crystal & system & method & remark & lower limit of log10 of the uptake rate on NiAl(110) over that on SiO2 (150 °C) & lower limit of log10 of the uptake rate on NiAl(110) over that on SiO2 (250 °C) & lower limit of log10 of the uptake rate on NiAl(110) over that on SiO2 (350 °C) & upper limit of log10 of the uptake rate on NiAl(110) over that on SiO2 (150 °C) & upper limit of log10 of the uptake rate on NiAl(110) over that on SiO2 (250 °C) & upper limit of log10 of the uptake rate on NiAl(110) over that on SiO2 (350 °C) \\
\hline
bare NiAl(110) vs. amorphous SiO2 (4.1 OH nm⁻²) & initial uptake of HfCl4 after the inhibitor aniline (100 Pa; a layer with a one-molecule gap in each cell wherever it stays), precursor gas at 10 Pa & transition-state theory on r2SCAN+rVV10 (no better than guessing on published processes) & this method missed its lab check on sticking probabilities; first steps on ideal surfaces, not a film's selectivity; one patch of a glass that a learned potential made; the limits are for a further step that takes 1 s or no time; the slab has a lower form; this approach missed its lab check on selectivity; uptake on NiAl(110) is rough & -9.9 & -11.1 & -11.9 & -3.2 & -3.3 & -3.2 \\